| crystal | symmetry | theory | result |
|---|---|---|---|
| K2CrOF5 | Cmcm | r2SCAN+U | net magnetic moment μ 0.00 μB per atom |
| SrLaGe₄ | I4̄m2 | r²SCAN | imaginary dielectric function ε2 (interband only) at 3 eV 16; imaginary dielectric function ε2 (interband only) at 5 eV 7.8 |
| Mn₂Co₂GaGe | Pmc2₁ | r²SCAN | density of states at the Fermi level 0.46 per eV per atom |
| NaBa2ReO6 | Fm-3m | r²SCAN | number of 5p electrons per barium atom in filled states 5.9; barycentre of the filled part of the Ba 5p band referenced to the valence band edge Ev -10.65 eV; number of 5d electrons per rhenium atom in filled states 3.8; barycentre of the filled part of the Re 5d band referenced to the valence band edge Ev -4.61 eV; number of 2p electrons per oxygen atom in filled states 5.0; barycentre of the filled part of the O 2p band referenced to the valence band edge Ev -1.88 eV |